DFT results

Compound, System, Method, Remark, Result
clean silicon (001) surface with a 2×1 reconstruction, "reaction Ge (second layer) + Si (top layer) → Ge (top layer) + Si (second layer) (direct exchange between the top two layers; the two bonded atoms swap places directly, with no adatom or vacancy to help), lateral cell area of 2.36 nm²", RPBE//r2SCAN+rVV10, not checked against measurements; a bare dimer is flat rather than buckled in some state, ΔE_rxn -0.19 eV; reaction energy to the product at the most stable site found -0.41 eV
amorphous Si3N4 with 4.3 NH2 and 4.3 NH per nm², "reaction NH2* + tBuCOOH → O2CtBu* + NH3 (tBuCOOH = pivalic acid), 1.16 nm² cell", HSE06-D3(BJ)//r2SCAN+rVV10, not checked against measurements; its edge-sharing tetrahedra may be unusually reactive; one patch of a glass that a learned potential made; the slab has a lower form, "ΔE_rxn (separated reactants → adsorbed products) -1.08 eV; net reaction energy with reactants and products at infinite separation -0.66 eV; annealed-surface reaction energy, separated reactants to separated products -0.81 eV; desorption energy E_des of the gas-phase product 0.42 eV"
formation of F* and H* from HF* on the Si-terminated PtSi(011) slab (bulk lattice parameters b < a < c), -, RPBE//rev-vdW-DF2, not checked against measurements, "energy change of the surface reaction, each species adsorbed on its own -2.17 eV"
decomposition of surface-bound MoO₂Br₂ to surface-bound MoO₂Br and bromine adatom on Mo(111), -, optB88-vdW//rev-vdW-DF2, this method puts whole depositions too far uphill, "energy change of the surface reaction, each species adsorbed on its own -0.64 eV"
the reaction Rh(Me-amd)* → Rh* + Me-amd* on Rh(111), "Me-amd: N,N'-dimethylacetamidinate", RPBE//rev-vdW-DF2, this method puts whole depositions too far uphill, "energy change of the surface reaction, each species adsorbed on its own -0.14 eV"
"hydroxylated β-Ga2O3(010), with 5.8 terminal OH and 5.8 bridging OH per nm²", "reaction O-H* + O-Sn(NMe2)3* → (O)2Sn(NMe2)2* + HNMe2 (later ligand exchange; following O-H* + Sn(NMe2)4 → O-Sn(NMe2)3* + HNMe2; the grafted Sn is bonded to one O and one OH of the surface), 1.37 nm² cell", HSE06-D3(BJ)//r2SCAN+rVV10, not checked against measurements; the initial surface has a lower form, "reaction energy including product desorption 0.84 eV; reaction energy to separated products at the most favourable site found -0.10 eV; ΔEr to the adsorbed product state, prior to desorption -0.67 eV"
splitting of surface-bound Al(N(CH₃)₂)2(Me-amd) into the adsorbates Al(N(CH₃)₂)2 and Me-amd on NiAl(110) terminated by a mixed Al–Ni layer, "Me-amd: N,N'-dimethylacetamidinate", rev-vdW-DF2, this method puts whole depositions too far uphill, "energy change of the surface reaction, each species adsorbed on its own 0.08 eV"
surface reaction CH₃NH* → CH₂NH* + H* on the Si-terminated MnP-type RhSi(011) surface (axes b < a < c), -, rev-vdW-DF2, not checked against measurements, "energy change of the surface reaction, each species adsorbed on its own 0.65 eV"
reaction Rh(acac)3* + H* → Rh(acac)2* + Hacac* on Al/Rh-terminated RhAl(110), "Hacac: acetylacetone (enol), acac: acetylacetonate", rev-vdW-DF2, this method puts whole depositions too far uphill, "energy change of the surface reaction, each species adsorbed on its own -1.83 eV"
a-Al₂SiO₅, "reaction Si-O + H2O → Si-OH + H-O of one molecule with one Si-O bond, scission of one typical 1.66 Å bond, first shell of attacked Si: 4 O, of departing O: 1 Si + 2 Al, O-centered angles involving this bond 106° and 116°", PBE0-D3(BJ) on r2SCAN+rVV10 geometries, the same calculation in r2SCAN+rVV10 missed its lab check on reaction energies; a learned potential made the glass; other bonds change too; the search is unsure in glasses with a metal; the attacked bond doesn't fully break, E(product) − E(empty glass) − E(free molecule) 0.93 eV
reaction Al(CH3CH(CH2)CH3)3Cl* → Al(CH3CH(CH2)CH3)2Cl* + CH3CH(CH2)CH3* on Al-terminated γ-TiAl(110), -, r2SCAN+rVV10//rev-vdW-DF2, this method puts whole depositions too far uphill; the slab's lower magnetic state isn't used, "energy change of the surface reaction, each species adsorbed on its own -0.37 eV"
reaction WCp2* + O* → W(cyclo[CCHCHCHCH])(Cp)* + OH* on W(110), -, r2SCAN+rVV10//rev-vdW-DF2, this method puts whole depositions too far uphill, "energy change of the surface reaction, each species adsorbed on its own 0.61 eV"